Computed values

HSE predicts that an As dangling bond with one As, one Ga and one In back-bond, its As atom replaced by O, near the interface of Al2O3 on As-terminated In0.5Ga0.5As(001) (1.3 Å into In0.5Ga0.5As from its As-terminated (001) underside, which forms interface 2 with Al2O3) (remark: one site in one model; one charge is only metastable; the defect moves or rebonds away from this site; this method missed its lab check) has an ε(+2/0) − E_VBM, In0.5Ga0.5As of -0.60 eV and an ε(-1/-2) − E_VBM, In0.5Ga0.5As of 0.57 eV.